Calculated properties

amorphous InGaZnO₄ (bare surface), etch step F2(g) → F (on 1 O) + F (on 2 Zn) (F2 breaking its F-F bond), A_cell = 1.16 nm² by HSE06-D3(BJ)//r²SCAN+rVV10 (remark: one patch of a glass that a learned potential made) → calculated gap of the thin slab with its surface states (before the step) 2.99 eV, highest occupied level of the slab (before the step, relative to vacuum) -8.03 eV, lowest unoccupied level of the slab (before the step, relative to vacuum) -5.04 eV
CdSe [F-43m], tensile loading in the [110] direction, uniaxial stress state by RPBE → true tensile stress (at 1% tensile strain) 0.41 GPa, true tensile stress (at 2.5% tensile strain) 1.00 GPa, true tensile stress (at 5% tensile strain) 1.92 GPa, true tensile stress (at 7.5% tensile strain) 2.74 GPa, true tensile stress (at 10% tensile strain) 3.46 GPa, true tensile stress (at 12.5% tensile strain) 4.06 GPa
adsorbate-free Cu(110) surface, ordered monolayer of the thiol C8H18S (R-SH → RS* + ½ H2, R = octyl), 3.72 × 10¹⁴ molecules/cm², 1 per cell by rev-vdW-DF2 (remark: not checked against measurements; without the metal adatoms that real thiolates bind; a thicker slab binds a little more weakly) → reaction energy per molecule (from the uncoated surface and the gas, negative if favourable) -2.04 eV, reaction energy per area (from the uncoated surface and the gas, negative if favourable) -7.6 eV/nm²
MoCl₅ adsorbed on GaN(0001) with OH on 3/4 of the top Ga atoms and H₂O on the remaining 1/4, molecular adsorption, coverage 0.95 nm⁻² by RPBE-D3//r²SCAN+rVV10 (remark: not checked against measurements; the slab has an unscreened polarization field; the surface is metastable, as it has a lower form; at best metastable, as a reacted form is lower in r2SCAN+rVV10; a bond of the surface opens) → adsorption energy (negative if bound) -1.28 eV
Si-doped GaAlAs₂ (P-4m2, 1.4×10²¹ cm⁻³, 12.5% of Ga sites substituted), ordered alloy, periodic dopants in charge state q = 0, undoped lattice parameters from r2SCAN, w/o SOC by LAK on r²SCAN geometries (remark: not checked against measurements) → number of free electrons per dopant 1
hydroxylated β-Ga₂O₃(010) surface with 5.8 terminal and 5.8 bridging OH groups per nm², surface O atom (bonded to H, and to O of the adsorbate; 0.2 Å above the adsorbate-free surface's top heavy atom) beside reacted atomic O (turned into HO2 (with OH from the slab, on Ga)), surface coverage 0.73 nm⁻² by r²SCAN on r²SCAN+rVV10 geometries (remark: other products may be lower; less sure, as electrons probably drifted into a level that the hole pulls down) → Bader charge of O (with the core hole, counting its charge) -0.43 e
an O vacancy with added 2 F near the interface of SiO2 on the polar faces of 4H-SiC (model 3), 0.8 Å into the amorphous SiO2 from interface 1, the Si face, (0001), of 4H-SiC against SiO2 by HISS (remark: one site in one model; shallow levels aren't counted) → stable charge across the gap of 4H-SiC 0.00 e
m-HfO₂, defect pair of a Sn substitutional on Hf and interstitial Li, charge 0, spin 1/2, about C1 symmetry, nucleus: O with 2 Hf at 2.03 to 2.13 Å, 1 Sn at 2.14 Å and 1 Li at 2.22 Å, 2.14 Å from the atom with the most spin by r²SCAN on HSE06 geometries (remark: this charge is never the stable one; the sign means little, as η is near 1) → quadrupole coupling eQVzz/h of ¹⁷O 1.73 MHz
Mo [Im-3m], P_Mo at a ⟨100⟩-type edge dislocation, Burgers vector b = ⟨100⟩, ξ = ⟨011⟩, glide on (011), linear defect density of 1 per 8.9 Å by PBEsol → distance from P to its nearest atom (at the core) 2.43 Å, Löwdin charge of P (at the core) -0.10 e, distance of its best site from the core's centre 1.7 Å, excess Voronoi volume of its best site in the clean core -6.2 %
amorphous phase of Na₂Si₂O₅, reaction Si-O + HF → Si-F + H-O of one molecule with one Si-O bond, at one 1.58 Å bond picked for a low product, with the attacked Si bonded to 4 O, and the leaving O to 1 Si and 3 Na at angles of 98°, 104° and 114° to the bond, in the product by r²SCAN+rVV10 (remark: a learned potential made the glass; other bonds change too; the molecule splits at another bond first; the attacked bond doesn't fully break) → Bader charge of the attacked Si 3.22 e, Bader charge of the leaving O -1.52 e, Bader charge of the molecule's F -0.90 e, Bader charge of the transferred H 0.66 e
grain boundary diffusion of Sn along the Σ5 (310)[001] symmetric tilt grain boundary in fcc Rh by RPBE (remark: the same calculation in r2SCAN missed its lab check) → segregation energy from its most stable site in bulk Rh (negative if bound) -0.52 eV
substrate-free ZrO₂ film with a thickness of 6 cation layers, cut parallel to the (001) plane of the polar Pca21 crystal, c as the polar axis, 1×2 supercell of area 53 Å², positive and negative faces capped with 2 OH⁻ and 2 H⁺ respectively, 1 Zr replaced by Hf in the cation layer nearest the negative face by r²SCAN+rVV10 (remark: not checked against measurements) → solution energy (taking up monoclinic HfO2 and giving off monoclinic ZrO2) 0.059 eV per Hf
Mg/c-TaN(100) (single adatom, clean distorted surface) by transition-state theory on r²SCAN+rVV10 with rev-vdW-DF2's prefactor (remark: this method missed its lab check on barriers; the slab's magnetism may be an artefact; a soft, vacancy-free slab, unlike the real crystal) → rate per path of hopping in the second easiest direction (25 °C) 66000 s⁻¹, rate per path of hopping in the second easiest direction (100 °C) 2.4e+06 s⁻¹, rate per path of hopping in the second easiest direction (250 °C) 1.4e+08 s⁻¹, rate per path of hopping in the second easiest direction (400 °C) 1.4e+09 s⁻¹
the reaction SiICH3* → SiCH3* + I* on Si-terminated C49-TiSi2(021) (axes a < c < b) by harmonic transition-state theory on RPBE//rev-vdW-DF2 (remark: only an estimate, as no saddle converged) → log10 of the forward rate constant in s⁻¹ (200 °C) 8.5, log10 of the forward rate constant in s⁻¹ (300 °C) 9.2, log10 of the forward rate constant in s⁻¹ (400 °C) 9.8, log10 of the backward rate constant in s⁻¹ (300 °C, per site at unit coverages) 3.5
zircon-type HfSiO₄, Ti substitutional on Hf, charge -1, spin 1/2, about D2d symmetry, nucleus: O with 1 Si at 1.61 Å, 1 Hf at 2.08 Å and 1 Ti at 2.27 Å, 2.27 Å from the atom with the most spin, mean of 4 alike by r²SCAN on HSE06 geometries → quadrupole coupling eQVzz/h of ¹⁷O -2.69 MHz, net spin on the atom (in its Voronoi cell) -0.003 electrons
product complex of the gas-phase protolysis Pt(MeCp)(CH3)3 + CH3CH2OH → Pt(CH3CH2O)(CH3)3 + MeCpH, singlet; MeCpH: 1-methylcyclopentadiene by ωB97X-D3(BJ) → H-C distance (bond that the reaction forms) 1.10 Å, H-C Mayer bond order (bond that the reaction forms) 0.92
exit-channel complex of the gas-phase Al(CH₃)₂Cl + Si₂Cl₆ → Al(SiCl₃)(CH₃)Cl + SiCl₃CH₃ silylation, singlet state by ωB97X-D3(BJ) → Si-C distance (bond that the reaction forms) 1.83 Å, Si-C Mayer bond order (bond that the reaction forms) 1.22
gaseous Sb(OEt)2, name: diethoxoantimony by binary-encounter-Bethe (BEB) theory on G0W0 levels//ωB97X-D3(BJ) (remark: not checked against measurements) → total electron-impact ionization cross section at 8 eV 0.0632 Å², total electron-impact ionization cross section at 10 eV 0.393 Å², total electron-impact ionization cross section at 12 eV 1.17 Å², total electron-impact ionization cross section at 15 eV 3.13 Å², total electron-impact ionization cross section at 20 eV 7.46 Å², total electron-impact ionization cross section at 30 eV 13.8 Å²
polar orthorhombic (Pca21) HfO₂ with Gd on 12.5% of the cation sites and compensating vacancies on 3.12% of the O sites, Hf₂₈Gd₄O₆₂ SQS (one configuration), (111) film strained biaxially by 0%, collective polarization reversal, o-t-o path by r²SCAN+rVV10 (remark: the tetragonal structure is distorted; 4f levels left out) → volume per cation site (at the transition state) 33.95 Å³, calculated band gap (at the transition state) 4.44 eV
additional F atom in a-TaN, single cell, highest saddle along the lowest-barrier percolating path, neighbours Ta at 2.10, 2.10, 2.20, 2.32 Å, no ZPE by PBEsol on rescaled r²SCAN geometries (remark: not checked against measurements; a most stable site has a host atom moved to another place, and a lower one may have been missed; an unconverged hop may be higher; for H in metallic glasses such barriers are mostly above the measured ones; a learned potential made the glass) → activation energy of diffusion 3.13 eV
adsorbed CH₄ on θ-CuAl₂(101) with mixed Al/Cu termination by rev-vdW-DF2 → zero-point energy change on adsorption 0.02 eV, net Bader charge on the adsorbate -0.03 e, work function change on adsorption (one adsorbate per 1.41 nm²) -0.04 eV, highest harmonic wavenumber of the adsorbate 3054 cm-1
h-BN, defect pair of a C substitutional on B and a vacancy on the N sublattice, at the measured lattice, charge +1, spin 1/2, about C2v symmetry, nucleus: B with 3 N at 1.42 to 1.44 Å, 4.59 Å from the atom with the most spin by r²SCAN on HSE06 geometries (remark: in a test radical the isotropic part was over 25% off the all-electron value) → isotropic ¹¹B hyperfine coupling a 7.91 MHz, axial ¹¹B hyperfine coupling b (A∥ = a + 2b) 1.01 MHz
a-In–Ga–Zn–O with cation ratio In:Ga:Zn = 1:3:6, In atom (bonded to 5 O; to 6 O without the defect; 2.67 Å from the defect) at an O vacancy (charge +2; the missing O was bonded to 3 In and 1 Zn; nearest metals Zn at 2.4 Å, In at 2.4 Å, In at 2.5 Å, In at 2.7 Å and In at 2.9 Å) by r2SCAN (remark: such values missed their lab check, which had only other elements; a learned potential made the glass; includes a lasting rearrangement of the glass) → quadrupole coupling C_Q of ¹¹⁵In 252 MHz, field-gradient asymmetry η 0.62
gaseous AsH(OH), name: hydrido(hydroxo)arsenic by G0W0@ωB97X-D3(BJ)//ωB97X-D3(BJ) (remark: not checked against measurements) → binding energy of occupied level 1 (counted from the highest, with levels of like energy grouped) 8.4 eV, binding energy of occupied level 2 (counted from the highest, with levels of like energy grouped) 10.7 eV, binding energy of occupied level 3 (counted from the highest, with levels of like energy grouped) 11.2 eV, binding energy of occupied level 4 (counted from the highest, with levels of like energy grouped) 12.3 eV, binding energy of occupied level 5 (counted from the highest, with levels of like energy grouped) 13.2 eV, binding energy of occupied level 6 (counted from the highest, with levels of like energy grouped) 13.9 eV
bare Ag(111), ordered monolayer of the phosphonic acid C11H23O3P (R-PO(OH)2 → RPO3H* + ½ H2, R = undec-10-enyl), 3.97 molecules per nm², 2 per cell by rev-vdW-DF2 (remark: this kind of calculation missed its lab check; such tilts were far too large) → mean tilt of the tails from the surface normal 44 degrees
H₃PO₄-facilitated splitting of the Si–N linkage of Si(NH₂)₃-N(SiH₃)₂ (a molecular model of silicon nitride) by water in aqueous media, associative pathway, 3 additional explicit waters, etchant concentration 1 mol/L by r²SCAN-D4/SMD//B3LYP-D4 (remark: this method missed its lab check) → Gibbs energy of the fourth transition state relative to the separated reactants (Si-O forms, 25 °C) -17.4 kJ/mol, Gibbs energy of the fourth intermediate relative to the separated reactants (adduct, 25 °C) -54.1 kJ/mol, Gibbs energy of the fifth intermediate relative to the separated reactants (adduct, 25 °C) -87.6 kJ/mol, Gibbs energy of the sixth transition state relative to the separated reactants (H transfer, 25 °C) -54.9 kJ/mol, Gibbs energy of the sixth intermediate relative to the separated reactants (adduct, 25 °C) -54.7 kJ/mol, Gibbs energy of the seventh transition state relative to the separated reactants (Si-N breaks, 25 °C) -27.2 kJ/mol
gaseous HfCp(OH)3, name: (cyclopentadienyl)trihydroxohafnium by binary-encounter-Bethe (BEB) theory on G0W0 levels//ωB97X-D3(BJ) (remark: not checked against measurements) → peak total electron-impact ionization cross section 22.6 Å², electron energy at the peak of the ionization cross section 78 eV
gaseous SnH(OMe)2, name: hydridodimethoxotin by binary-encounter-Bethe (BEB) theory on Hartree-Fock orbitals with an ωB97M-V threshold (remark: this method missed its lab check) → peak total electron-impact ionization cross section 12.4 Å²
zinc-blende Si₀.₅Ge₀.₅, Pd substitutional on Si, an ordered alloy, charge -1, spin 1/2, about C1 symmetry, nucleus: Ge with 3 Si at 2.38 to 2.41 Å and 1 Pd at 2.42 Å, 2.42 Å from the atom with the most spin by r²SCAN on HSE06 geometries (remark: not the lowest state that a search found; the ground state is unsure; sensitive to the k-mesh; rough, as it's sensitive to the k-mesh; the isotropic part lacks core polarization) → isotropic ⁷³Ge hyperfine coupling a -90.6 MHz, axial ⁷³Ge hyperfine coupling b (A∥ = a + 2b) -9.30 MHz
bare bixbyite Y2O3(111), recoil ejection of O from the surface, 11.09 eV O recoil perpendicular to and away from the surface, site 1.36 Å below the outermost atom, 4 O–Y surface bonds, cell area 1.94 nm², 0 K, one run by r²SCAN molecular dynamics → force pulling the O back (at 42.55 fs) 1.12 eV/Å, force pulling the O back (at 52.71 fs) 0.86 eV/Å, force pulling the O back (at 63.98 fs) 0.61 eV/Å, force pulling the O back (at 74.17 fs) 0.39 eV/Å
W substituting for Co at the coincidence interface of Si-terminated CoSi2(111) with Ru(0001), substituting on the most compressed Co site, one solute atom per 0.86 nm², matched at 7:13 surface cells, rotated by 5.2°, Ru strained by 2% and 2% by r2SCAN (remark: not checked against measurements; an idealized interface, with no sites tried inside the Ru) → segregation energy from its most stable form, off the lattice sites beside an empty Co site, in bulk CoSi2 (negative if bound) -1.06 eV
RhSi [Pnma], Nb substitutional on Rh, chemical-potential range limited by precipitation of the pure elements or by vacancies forming spontaneously, without other compounds as competing phases by r2SCAN (remark: not checked against measurements; may not be converged with the cell's size) → solution energy (Rh-rich, Nb from bulk Nb) 1.95 eV, solution energy (Si-rich, Nb from bulk Nb) 0.26 eV